formula & system & method & remark & segregation energy from the fifth atomic layer to the top atomic layer (a covered site) (negative if favourable) [eV] & segregation energy from the fifth atomic layer to the top atomic layer (a threefold site) (negative if favourable) [eV] & segregation energy from the fifth atomic layer to the third atomic layer (negative if favourable) [eV] \\
\hline
hydrogen-covered GaN(0001) & neutral Y atom on Ga's site, 0.75 ML H coverage, 1.05 nm² surface cell & ωB97M-V//r2SCAN+rVV10 & r2SCAN+rVV10 missed its lab check; includes a rearrangement of the surface & 0.11 & -1.49 & 0.02 \\
hydrogen-covered GaN(000$\bar{1}$) & neutral As atom on N's site, 0.75 ML H coverage, 1.05 nm² surface cell & ωB97M-V//r2SCAN+rVV10 & r2SCAN+rVV10 missed its lab check & -0.66 & -2.76 & -0.41 \\